First-principles data

1. gaseous Ge(NMe2)2, name: bis(dimethylamido)germanium: G0W0@ωB97X-D3(BJ)//ωB97X-D3(BJ) (remark: not checked against measurements) ionization energy of occupied level 13, counted from the highest, degenerate levels grouped 20.6 eV, ionization energy of occupied level 14, counted from the highest, degenerate levels grouped 22.8 eV, ionization energy of occupied level 15, counted from the highest, degenerate levels grouped 27.3 eV
2. HCOOH* dissociation to HCOO* and H* on the Ir(111) surface at a Cp precoverage of 1.9 nm⁻², 1.61 nm² cell: harmonic transition-state theory on optB88-vdW//rev-vdW-DF2 (remark: the same calculation in rev-vdW-DF2 missed its lab check on clean surfaces' barriers; the layer has a lower arrangement that the search missed) log₁₀ of the forward rate constant k_f (s⁻¹) at 200 °C 12.5, log₁₀ of the forward rate constant k_f (s⁻¹) at 300 °C 12.5, log₁₀ of the forward rate constant k_f (s⁻¹) at 400 °C 12.6, base-10 logarithm of the per-site reverse rate constant in s⁻¹ at 300 °C and unit coverages 6.3
3. an extra O atom in amorphous Ti35Al15N50, mean over cells, without zero-point energy: PBEsol on rescaled r2SCAN geometries (remark: not checked against measurements; the glass itself settled at a saddle, which makes this unsure; one hop may have a higher saddle; leaves out a cell with no converged saddle; for H in metallic glasses such barriers are mostly above the measured ones; a learned potential made the glass) activation energy of permeability (per atom, from triplet-state O₂ gas) -1.75 eV
4. monoclinic hafnia, defect pair of W substituting for Hf and Sc substituting for Hf, in its lowest form at each charge: DD-r2SCAN (remark: the supercell may bias an open shell's anisotropy; not checked against measurements) lowest principal elastic dipole moment at charge 0 (positive sign: defect expands the lattice) -8.6 eV, median of the three elastic dipole tensor eigenvalues for the defect with charge 0 (positive when the crystal tends to expand) -6.1 eV, largest principal value of the elastic dipole tensor in charge state 0 (positive for lattice expansion) -4.3 eV
5. otherwise H-covered Si(111), reaction F* + H* → HF(g) (recombinative desorption) at two neighbouring top atoms (Si-F and Ge-H), 1.15 nm² cell: r2SCAN+rVV10 (remark: not checked against measurements; a state with two lone dangling bonds may have a lower, spin-polarized form) reaction energy ΔE_r to the isolated products 3.07 eV
6. hydroxylated (001) surface of anatase TiO₂ with 4.7 terminal OH groups per nm², O atom (bonded to H and P; donating an H bond to O; O-P 1.57 Å) of intact adsorbed BuPO3H2, coverage 0.78 per nm²: r2SCAN on r2SCAN+rVV10 geometries (remark: the real surface's full reconstruction is left out) ground-state q_Bader(O) -1.46 e, net Bader charge of the core-ionized oxygen atom, core-hole charge included -0.88 e, adsorbate Bader electron gain in the core-hole state (overstates charge transfer) 0.18
7. intergranular diffusion of Mg along the Σ5 (310)[001] symmetrical tilt boundary in fcc Al: r²SCAN (remark: this method missed its lab check) segregation energy, E_seg, with respect to the most stable bulk site in Al (negative for attraction) -0.60 eV
8. wurtzite GaN (P63mc), Li on Ga's site next to Si on Ga's site, charge +1, spin 1, about C1 symmetry, nucleus: Ga with 4 N at 1.92 to 1.95 Å, 1.95 Å from the atom with the most spin: r2SCAN on HSE06 geometries (remark: the isotropic part lacks core polarization; in a test radical the isotropic part was over 25% off the all-electron value) A_iso(⁶⁹Ga) -51.8 MHz, b(⁶⁹Ga) (axial hf term, A∥ = a + 2b) 0.99 MHz